LDA gives the (0001) surface of LuOF [R-3m] (18.6 Å film) an electron affinity of 2.25 eV.
GGA-PBEsol predicts that the (101) surface plane of bismuth oxyselenide [I4/mmm, tetragonal] (7.4 Å film) has an electron affinity of 3.07 eV.
LDA predicts that the (010) surface plane of O5 Ta1 V1 [P2$_1$/m, monoclinic] (9.3 Å film) has an electron affinity of 5.63 eV.
LDA gives the (010) surface plane of Hf1 O6 Sn1 Zn2 [P2$_1$/c, monoclinic] (8.0 Å film) an electron affinity of 4.58 eV.
GGA-PBE predicts that a 2D sheet of lead(II) oxide [Pmn2$_1$, orthorhombic] (2 layers) has an electron affinity of 2.52 eV.
r²SCAN predicts that the (11$\bar{2}$0) surface plane of ordered Mg$_{0.5}$Cd$_{0.5}$S [P3m1, trigonal] (10.2 Å film) has an electron affinity of 3.61 eV.
GGA-PBEsol gives the (010) surface of InGaAs2 [Cm] (4.1 Å film) an electron affinity of 3.65 eV.
PBE+D3 predicts that the (11$\bar{2}$0) surface plane of Cd1 Pb1 S2 [R$\bar{3}$m, rhombohedral] (4.0 Å film) has an electron affinity of 3.03 eV.